Calculated properties

Formula  Symmetry  System  Functional  Remark  Result
a-InGaZnO₄ at a low density of 4.75 g/cm³  -  O atom (bonded to 1 In and 3 Zn at 1.92 to 2.27 Å), defect-free, melt-quenched sample 4  LAK on r²SCAN geometries  such values missed their lab check; a learned potential made the glass  NQCC C_Q for ¹⁷O -0.47 MHz
gaseous OsH4⁺  -  doublet, cation of: osmium tetrahydride  PBE0-D3(BJ)//ωB97X-D3(BJ)  -  electronic energy of the quartet relative to the doublet 0.24 eV
W on Ni's site in amorphous Ni50Ta50  -  mean over sites  RPBE on r²SCAN geometries  not checked against measurements; a learned potential made the glass; only 2 sites gave a value  ΔE_sub, reference: bulk W, bulk Ni 1.17 eV
gas-phase reaction ZnHI → ZnI + H  -  -  ωB97M-V//PBE0-D3(BJ)  -  BDE at 298 K 323.4 kJ mol⁻¹; Gibbs free energy change of the reaction at 298 K and 1 bar 289 kJ mol⁻¹; Gibbs free energy change of the reaction at 500 K and 1 bar 266 kJ mol⁻¹; Gibbs free energy change of the reaction at 700 K and 1 bar 242 kJ mol⁻¹
amorphous HfO2 with 6.7 OH per nm²  -  F atom (bonded to Xe, and to Hf of the surface) of intact adsorbed XeF2, coverage 0.84 per nm²  PBEsol ΔSCF on r²SCAN+rVV10 geometries  not checked against measurements; one small patch, and a learned potential made the glass; at best metastable, as a reacted form is lower; less sure, as electrons probably drifted into a level that the hole pulls down  F 1s core-electron binding energy shift (ΔCEBE) relative to F bound to Xe in an isolated XeF₂ molecule -1.31 eV
gas-phase dissociative ionization e⁻ + iPrCpH → C5H5⁺ (SMILES [C]1=CC=CC1) + iPr + 2 e⁻  -  parent molecule: 1-isopropylcyclopentadiene  ωB97M-V//ωB97X-D3(BJ)  a ground state's spin is unsure  thermodynamic threshold (T = 0 K) 12.69 eV
titanium aluminide  P4/mmm  boron diffusing interstitially  RPBE on rescaled r²SCAN geometries  not checked against measurements; run without spin, though r2SCAN would give the crystal moments  3D migration energy barrier E_m without zero-point correction 2.07 eV; 3D diffusion barrier with r2SCAN zero-point correction 2.03 eV
S on an Al site at the Σ3 (112)[11̄0] symmetric tilt grain boundary of L1_2-ordered Al₃Sc  -  on the most open Al site of the GB, 1 solute/1.64 nm²  r2SCAN  not checked against measurements  solute segregation energy, referenced to a substitutional site in bulk Al₃Sc (negative values favour segregation) -0.70 eV
first transition state in the aqueous cleavage of the Si-Si bond of SiH-Si at a corner of a ten-atom cage cut from silicon and capped with H, as on a (111) face (a cluster model of silicon) by OH⁻  -  3 further explicit waters, etchant at 1 mol/L, direct path with no adduct; at this point: Si-O forms, Si-Si breaks and H transfer  B3LYP-D4/C-PCM  -  silicon–silicon separation along the bond to the leaving group 2.460 Å; unsigned wavenumber of the imaginary mode 424 cm-1; length of the forming Si–O bond 2.158 Å; angle between the forming bond and the leaving-group bond 174 deg
single Ru atom adsorbed on the Co(0001) surface at 1/4 ML S coverage  -  -  RPBE  the same calculation in r2SCAN+rVV10 missed its lab check on metal adatoms; the added element's arrangement is assumed  adatom binding energy relative to the free atom (negative = bound) -4.716 eV
gas-phase reaction Ru(acac)2(cod) + H2 → RuH(acac)(cod) + Hacac  -  acac: acetylacetonato, cod: 1,5-cyclooctadiene  PBE0-D3(BJ)  not checked against measurements  ΔH_298K for the reaction 50.2 kJ mol⁻¹; ΔS_rxn at 298 K and 1 bar 102 J/(mol K)
the reaction cyclo[CCH(O)CH2CH2CCHCH2CH]* + O* → cyclo[CCH(O)CH2CH2CCHCHCH]* + OH* on Rh(111)  -  -  harmonic transition-state theory on rev-vdW-DF2  this method missed its lab check on barriers  log₁₀(k_1/s⁻¹), forward step, per site with θ = 1 for each adsorbed reactant, T = 200 °C 0.6; log₁₀(k_1/s⁻¹), forward step, per site with θ = 1 for each adsorbed reactant, T = 300 °C 2.8; log₁₀(k_1/s⁻¹), forward step, per site with θ = 1 for each adsorbed reactant, T = 400 °C 4.4; log10 of the reverse reaction rate per site in s⁻¹ at unit coverages and 300 °C -1.2
the third transition state in the aqueous cleavage of the Si-O bond of Si(C3H7)(OH)2-OSiH3 (a cluster model of a low-k film or a silane's monolayer) by HF  -  3 further explicit waters, etchant at 1 mol/L, associative path; at this point: Si-O breaks  B3LYP-D4/C-PCM  -  internuclear distance of the scissile Si–O bond to the leaving group 2.313 Å; unsigned wavenumber of the imaginary mode 122 cm-1
elementary step cyclo[C(CHC)CH(O)CCHCHCH]* → cyclo[C(CHC)CCHCHCCH(O)]* + H* on the Ru(101̄5) surface  -  -  harmonic transition-state theory on RPBE//rev-vdW-DF2  -  log10 of the forward rate coefficient in s⁻¹ at 200 °C 6.4; log10 of the forward rate coefficient in s⁻¹ at 300 °C 7.6; log10 of the forward rate coefficient in s⁻¹ at 400 °C 8.4; log10 of the reverse reaction rate per site in s⁻¹ at unit coverages and 300 °C 7.4
gaseous PtO(CH3)2  -  -  PW6B95-D3(BJ)//ωB97X-D3(BJ)  -  ΔE(singlet → triplet) 17.2 kJ mol⁻¹
the gas-phase reaction Cu(dmap)2 + HF → CuF(dmap) + Hdmap  -  dmap: 1-dimethylamino-2-propoxo  transition-state theory on r²SCAN-D4//PBE0-D3(BJ)  not checked against measurements; the saddle lies below the separated products; the reactants first form a complex; the barrier from the reactants' complex may be much higher  lg(k′/s⁻¹) at 200 °C and 100 Pa coreactant partial pressure, pseudo-first-order 5.0; lg(k′/s⁻¹) at 300 °C and 100 Pa coreactant partial pressure, pseudo-first-order 5.9; lg(k′/s⁻¹) at 400 °C and 100 Pa coreactant partial pressure, pseudo-first-order 6.6
wurtzite gallium nitride  -  boron–nitrogen complex (B_Ga–Nᵢ), charge 0, spin 1/2, about Cs symmetry, nucleus: N with 1 N at 1.35 Å and 3 Ga at 1.94 to 2.01 Å, 1.35 Å from the atom with the most spin  HSE06  -  p contribution to the site's PAW-sphere spin magnetisation 0.143 electrons
NiO⁻ formation through loss of neutral OH in DEA to gaseous NiO(OH)  -  -  PBE0-D3(BJ)//ωB97X-D3(BJ)  not checked against measurements; a ground state's spin is unsure  thermodynamic threshold (T = 0 K) 2.04 eV
an isolated pair of neutral B and As atoms  -  lowest electronic state found, classical scattering by the repulsive part of the potential, by centre-of-mass energy  scalar-relativistic Hartree-Fock  not checked against measurements  diffusion cross section at 100 eV 2.17 Å²; diffusion cross section at 300 eV 1.14 Å²; diffusion cross section at 1000 eV 0.519 Å²; diffusion cross section at 3000 eV 0.206 Å²
neutral He atom interacting with a neutral B atom in vacuum  -  lowest state identified, atoms colliding head-on, vs. initial relative kinetic energy  scalar-relativistic PBE0  not checked against measurements  minimum approach distance at an energy of 1 eV 1.483 Å; minimum approach distance at an energy of 3 eV 1.070 Å; minimum approach distance at an energy of 10 eV 0.761 Å; minimum approach distance at an energy of 30 eV 0.560 Å; minimum approach distance at an energy of 100 eV 0.3643 Å; minimum approach distance at an energy of 300 eV 0.2071 Å
entrance-channel complex of the protolysis WCl₅(g) + CH₃CH(CH₃)OH(g) → W(CH₃CH(CH₃)O)Cl₄(g) + HCl(g)  -  multiplicity: doublet  PW6B95-D3(BJ)//ωB97X-D3(BJ)  not checked against measurements; strong spin-orbit coupling is left out  enthalpy change from the free reactants at 298 K -88.2 kJ mol⁻¹
rhombohedral LaAlO3  R-3c  vacancy of Al next to a vacancy of O, charge -1, atom: O with 1 Al at 1.83 Å and 4 La at 2.39 to 2.76 Å, 2.0 Å from the defect  HSE06 ΔSCF on r²SCAN geometries  such values missed their lab check  O 1s core-electron binding energy shift (ΔCEBE) relative to the pristine lattice -1.02 eV
a 5-atom Cu cluster on Si0.5Ge0.5(100)-(2×1), with one H on each dimer atom  -  lowest form found, unreacted with the surface  PBEsol  the same calculation in r2SCAN+rVV10 missed its lab check; rests on an intact structure that is metastable against reacting with the surface  E_form per atom (vs. bulk metal) 1.14 eV; mean adsorption energy per atom relative to free atoms (positive = exothermic) 2.94 eV; splitting energy into 3-atom + 2-atom adsorbed clusters 0.93 eV
aqueous conversion of [Mn(C3H4N2)(OH)(H2O)4]⁺ (octahedral, sextet, ligand bound by 1 ring N, protonated at ring N) to [Mn(C3H4N2)(OH)(H2O)3]⁺ (trigonal bipyramidal, sextet, ligand bound by 1 ring N, protonated at ring N)  -  balanced by liquid water; ligand, in any protonation state: pyrazole  LC-ωPBE-D3(BJ)/SMD//B3LYP-D4 with no outer waters  not checked against measurements  Gibbs energy change under standard-state conditions at 25 °C -1.3 kJ mol⁻¹
one Ga atom filling a single Si vacancy in the top atomic layer of the Si-terminated (111) facet of NiSi₂  -  -  rev-vdW-DF2  this method missed its lab check on pure metals  ΔE_sub (Ga from GaH₃(g) − 3/2 H₂(g), Si to Si(s)) -1.78 eV; ΔE_seg (this site minus the equivalent site at 4.6 Å depth) -0.07 eV
bare W(110) surface  -  reaction C6H6N* + NH3 → aniline + NH2* at a full inhibitor layer of aniline (bound by aniline → C6H6N* + ½ H2; 2.0 per nm²), 10 Pa gas pressure, 1.48 nm² cell  transition-state theory on optB88-vdW//r²SCAN+rVV10  r2SCAN+rVV10 missed its lab check on layers' densities and losses; a higher saddle may lie on the way; the reference surface relaxed to a lower form  activation energy of the reaction from the adsorbed state, from the local Arrhenius slope at 250 °C 0.54 eV; log10 of the forward rate constant from the adsorbed state (s⁻¹) at 250 °C 6.8; log10 of the backward rate constant (s⁻¹) at 250 °C 12.7; lg of the reactive collision probability at the surface at 250 °C -10.9
rupture of the Si–N linkage of Si(NH₂)₃-N(SiH₃)₂, a molecular model of silicon nitride, by F⁻ together with NH₄⁺ in aqueous medium  -  associative reaction path, 1 M etchant as a preformed complex, 3 added explicit waters  ωB97M-V/SMD//B3LYP-D4  this method missed its lab check; the change with temperature is unreliable; probably overstates the barrier, as another protonated group would leave first; ωB97M-V's Si-N barriers are far below those from measured etch rates  Gibbs energy of activation at 80 °C taken as the largest increase from the reactants or any preceding minimum 69.5 kJ mol⁻¹; per-bond log10 TST rate (rate in s⁻¹) for 1 M preassociated etchant at T = 80 °C 2.6
gas-phase ligand exchange Si(CH3)3(N(CH3)2) + Si2H6 → SiH(CH3)3 + CH3N(CH3)SiH2SiH3  -  -  CCSD(T)//ωB97X-D3(BJ)  not checked against measurements  298 K reaction enthalpy 17.0 kJ mol⁻¹
amorphous silicon oxycarbide with 9% C and no H (modelled as Si42C10O64)  -  one CH4 molecule  transition-state theory on r²SCAN on r²SCAN+rVV10 geometries  not checked against measurements; the glass is a bond-switching model; may hold only below about 10^5 Pa; uncertain by an order of magnitude or more; a real film may be far more permeable  base-10 logarithm of the dilute-gas permeability P in mol/(m s Pa) at 25 °C, median across 5 cells -41.8
neutral Al atom interacting with a neutral Cd atom in vacuum  -  lowest state identified, spin-unrestricted SCF  scalar-relativistic CCSD(T)  unlike r2SCAN's  difference between the numbers of majority- and minority-spin electrons at 1.5 Å 1
amorphous indium zinc oxide with an atomic In:Zn ratio of 2:1  -  H atom (neighbours Zn at 1.63 Å (which has 3 O), In at 2.09 Å (5 O); nearest O at 2.49 and 2.63 Å) at interstitial H (charge -1; as H on metal; nearest metals Zn at 1.6 Å, In at 2.1 Å, In at 3.1 Å, In at 3.6 Å and Zn at 3.6 Å)  LAK on r²SCAN geometries  such values missed their lab check, which had only other elements; a learned potential made the glass; usually not the lowest form at this charge  ²H QCC (C_Q) 0.056 MHz; quadrupolar asymmetry 0.39
polarite (PdBi)  -  geometry optimized at the r²SCAN level, axis convention b < a < c  LAK  -  Sharvin conductance per unit area through the (111) plane 0.519 ×10¹⁵ S/m²